First-principles data

* Ga3Ni5 (Cmmm): r2SCAN plasma energy 4.1 eV, root mean square Fermi speed 0.40 ×10⁶ m/s, states of both spins at Fermi level 0.47 per eV per atom, electron phonon coupling lambda 0.18, transport electron phonon coupling 0.21, phonon energy below which half of the transport coupling lies 19 meV
* LiC5H3O4N2·H2O (P1): r²SCAN+rVV10 and r²SCAN (remark: signs depend on the cell's orientation) piezoelectric stress coefficient (e11) 0.17 C/m², piezoelectric stress coefficient (e12) 0.10 C/m², piezoelectric stress coefficient (e13) -0.06 C/m², piezoelectric stress coefficient (e14) -0.09 C/m², piezoelectric stress coefficient (e15) -0.12 C/m², piezoelectric stress coefficient (e16) 0.13 C/m²